formula	space group	case	functional	calculated band gap [eV]
Hf<sub>2</sub>S<sub>2</sub>Se<sub>4</sub>Sn	P3m1, #156	-1.5% biaxial strain in the (0001) plane	optB88-vdW	0.3
BaSb<sub>2</sub>SnZn	Cmc2<sub>1</sub>, #36	-	optB88-vdW	0.0